clean InP(110), reaction GeH4(g) → GeH3* + H* (dissociative adsorption; GeH3 goes to the In atom and H to the P atom) at two bonded surface atoms (bare In and bare P), 1.47 nm² cell | rev-vdW-DF2//r2SCAN+rVV10 (remark: not checked against measurements) | adsorption energy before reaction (negative if bound) -0.30 eV | product energy referenced to the separated reactants -0.35 eV | reaction energy relative to the separated reactants, product at the best site found -0.75 eV
OH/H-terminated Ge(100)-(2×1) (one of each per dimer, all OH on one side of the row), etch step (*Ge)2(*GeH)Ge(OH) + HF(g) → (*Ge)(*GeH)GeF(OH) + *GeH (HF breaking the Ge-Ge back bond), at the Ge initially bonded to O at 1.80 Å and to Ge at 2.44, 2.45 and 2.52 Å, breaking its 2.44 Å bond, 1.28 nm² cell | HSE06-D3(BJ)//r2SCAN+rVV10 (remark: not checked against measurements) | reactant adsorption energy (negative if bound) -0.75 eV | relative energy of the product (separated reactants = 0) 0.11 eV
clean (110)-oriented GaAs surface, reaction GeH4(g) → GeH3* + H* (dissociative adsorption; GeH3 goes to the Ga atom and H to the As atom) at two bonded surface atoms (bare Ga and bare As), A = 1.35 nm² per surface cell | rev-vdW-DF2//r2SCAN+rVV10 (remark: not checked against measurements) | adsorption energy before reaction (negative if bound) -0.29 eV | product energy referenced to the separated reactants 0.03 eV | reaction energy relative to the separated reactants, product at the best site found -0.58 eV
clean (1-102) face of α-phase Al<sub>2</sub>O<sub>3</sub>, etch step *AlBr + HBr(g) → *AlBr-Br + H (on 1 O), where Br is shared with Al (HBr splitting its H-Br bond; once the site has reacted with 1 HBr), simulation cell of 1.22 nm² | HSE06-D3(BJ)//r2SCAN+rVV10 (remark: not checked against measurements) | reactant adsorption energy (negative if bound) -0.74 eV | relative energy of the product (separated reactants = 0) -0.66 eV